PET-OMat-S (machine-learned potential) gives a H<sub>i</sub><sup>0</sup> center in orthorhombic TiNbB<sub>2</sub> (Amm2) (relative to the pure elements, supercell of 28 atoms) a formation energy of 0.03 eV.

PBE gives monoclinic RuCo<sub>5</sub> (P2/m) a density of electronic states g(E) within roughly 0.2 eV on either side of the Fermi level of 1.301 states/eV per atom, a spin polarisation near the Fermi level of -51.81 % and a highest spin moment of any atom of 1.865 Bohr magnetons.

PBE predicts that the (11-20) facet of hexagonal TaNb<sub>3</sub>N<sub>4</sub> (P-6m2) (d<sub>slab</sub> = 7.4 Å) has an E<sub>vac</sub> − E<sub>F</sub> of 3.66 eV.

PBE gives a N<sub>O</sub> center in tetragonal argentous oxide (P4<sub>2</sub>/nnm) (-1.6% (001) epitaxial strain, dopant fraction 1/8) an a-axis length of 4.739 angstrom, a cell length c of 4.891 angstrom, a doped-site bond distance d<sub>avg</sub>, averaged over the 4 nearest neighbours of 2.015 angstrom and a volume change per atom of -1.086 %.

PBEsol predicts that a K<sub>Ba</sub> center (9-fold site) in orthorhombic Ba<sub>4</sub>Ti<sub>2</sub>PtO<sub>10</sub> (Cmce) (1 of 8 replaced) has an energy of substitution of 3.62 eV.

PBEsol predicts that Cd2MgZnS3Te (Pm) (remark: doubtful) has a low-frequency dielectric constant of 9.4.

PBE+D3(BJ) gives a 2D sheet of orthorhombic NdLaTe<sub>6</sub> (Amm2) (thickness of 2 layers) (remark: doubtful) an E<sub>vac</sub> − E<sub>F</sub> of 4.86 eV.

PBE gives trigonal zinc silicon diphosphide (P3m1) a theoretical E<sub>gap</sub> of 0.00 eV. Experiment gives ZnSiP2 (chalcopyrite, I-42d) a band gap of 2.05 eV (single crystal, 298 K, approximate value).

AM05 predicts that a V<sub>S</sub><sup>0</sup> center in a sheet of WSSe (36-atom supercell) (remark: doubtful) has a VBM depth below vacuum of 5.62 eV.

vdW-DF-cx gives a V<sub>In</sub><sup>0</sup> center (next to 4 P) in rhombohedral In<sub>2</sub>Al<sub>2</sub>P<sub>3</sub>As (R3m) (32-atom supercell) (remark: doubtful) a net μ<sub>spin</sub> per cell of 0.909 Bohr magnetons.

PBE+D3(BJ) gives a 2D sheet of trigonal Ti<sub>2</sub>S<sub>2</sub>Se (P-3m1) (1L) a formation energy of -0.92 eV/atom.

r2SCAN gives the (010) surface of LiBO2 (P21/c) (6.6 Å film) a surface formation energy of 0.70 J/m².

r2SCAN predicts that the (100) surface of CeNi2GaAs (I4mm) (4.1 Å film) (remark: doubtful: it includes the strain energy of another functional's geometry) has a surface formation energy of 1.29 J/m².

vdW-DF predicts that a Hf<sub>Nb</sub> center (site 1 of 2) in orthorhombic TiNb<sub>2</sub>N<sub>3</sub> (Cmcm) (12.5% Hf substitution) has a density of electronic states g(E) within roughly 0.4 eV on either side of the Fermi level of 0.400 states/eV per atom.

vdW-DF gives the (11-20) surface of SiC (P-6m2) (9.3 Å film) a VBM depth below vacuum of 5.10 eV. When SiC (cubic, F-43m) is measured, the ionisation energy is 7 eV (photoemission threshold).

LDA predicts that the (010) facet of monoclinic Ti<sub>2</sub>CoCu (P2<sub>1</sub>/m) (d<sub>slab</sub> = 6.0 Å) has a surface formation energy of 1.99 J/m².

PET-OMAD-S (machine-learned potential) predicts that cubic SiSn (F-43m) has a modulus of rigidity (Hill average) of 30.21 GPa, a VRH-averaged elastic modulus E of 76.88 GPa, a C11 of 83.84 GPa, a C12 of 42.47 GPa, a C44 of 38.95 GPa and a Voigt-Reuss-Hill Poisson ratio ν<sub>VRH</sub> of 0.272.

LDA predicts that the (11-20) surface of wurtzite MgO (P63mc) (6.6 Å film) has a VBM depth below vacuum of 5.84 eV. Experimentally, MgO (Fm-3m) has an ionisation energy of 6.7 eV (MIES).

PBEsol predicts that monoclinic Ta<sub>5</sub>NbS<sub>4</sub>O<sub>4</sub> (Pm) has a density of electronic states g(E) within roughly 0.4 eV on either side of the Fermi level of 0.357 states/eV per atom.

PBE predicts that Sr2H2BrCl (P4mm) has a density of 3.809 g/cm^3, a mean nearest-neighbour distance of 2.716 angstrom, an average distance between Br and its 9 nearest neighbours of 3.278 angstrom and an average distance between Cl and its 9 nearest neighbours of 3.205 angstrom.

PBE predicts that the (11-20) surface of Ga2SbBi (R3m) (6.7 Å film) (remark: doubtful) has a density of electronic states g(E) within roughly 0.2 eV on either side of the Fermi level of 0.091 states/eV per atom.

PBE gives a V<sub>Fe</sub><sup>0</sup> center in C15 HfFe<sub>2</sub> (24-atom simulation cell, Fe-rich chemical potentials) a formation energy of 2.99 eV.

r2SCAN predicts that the (100) facet of tetragonal silver indium diselenide (P4/nmm) (d<sub>slab</sub> = 7.9 Å) has a theoretical E<sub>gap</sub> of 0.18 eV. Experiment gives bulk AgInSe2 (chalcopyrite, I-42d) a band gap of 1.24 eV.

PET-OMat-S (machine-learned potential) gives the (100) facet of orthorhombic FeTeS (Pmn2<sub>1</sub>) (d<sub>slab</sub> = 5.4 Å) a surface formation energy of 0.75 J/m².

PBE+D3(BJ) gives monoclinic SnSSe (P2/m) an average interlayer spacing of 5.929 angstrom.

PBEsol gives a (111) film of CeAl3 (about 10 Å thick, with La for the outermost Ce) an E<sub>vac</sub> − E<sub>F</sub> of 3.21 eV.

r2SCAN predicts that a neutral Nb vacancy in A15 Nb3Ge (Pm-3n) (32-atom cell, Ge-rich) (remark: doubtful: it includes the strain energy of another functional's geometry) has a formation energy of 1.47 eV.

HSE06@PBE gives the (010) facet of monoclinic HfZrS<sub>4</sub> (P2<sub>1</sub>/c) (d<sub>slab</sub> = 6.3 Å) a VBM depth below vacuum of 7.35 eV.

PBE predicts that the (11-20) facet of trigonal PtNiCuAl<sub>2</sub> (P3m1) (d<sub>slab</sub> = 4.1 Å) has an E<sub>vac</sub> − E<sub>F</sub> of 4.53 eV.

LDA predicts that rhombohedral Cu<sub>3</sub>Zn (R-3m) has a cell volume per atom of 11.4 Å³/atom.

PBEsol predicts that a Cl<sub>O</sub> center (site 3 of 8) in monoclinic Hf<sub>2</sub>TiVO<sub>8</sub> (Pm) (1 of 16 replaced) has a theoretical largest eigenvalue gap in the neighborhood of the Fermi level of 2.623 eV and a theoretical highest occupied to lowest unoccupied eigenvalue gap of 0.067 eV.

SevenNet-0 (machine-learned potential) gives rhombohedral Y<sub>3</sub>AlO<sub>6</sub> (R3) a C44 of 68.29 GPa, a Voigt-Reuss-Hill Poisson ratio ν<sub>VRH</sub> of 0.301, a polycrystalline longitudinal sound velocity of 6.775 km s⁻¹, a transverse acoustic velocity v<sub>T</sub> in polycrystalline form of 3.618 km s⁻¹ and an elastic Debye temperature θ<sub>D</sub> of 510.9 K.